Computed values

With r²SCAN, we obtain for AlMo3O8 (aluminum molybdenum oxide) [P-1] (wavelength: 555, thickness: 200) a R at 555 nm of 19 %, a −ε1/ε2 at 555 nm of 0.00, a CIE L* of 51, a CIELAB a* of 0.00, a b* of -9 and a chroma √(a*² + b*²) of 9.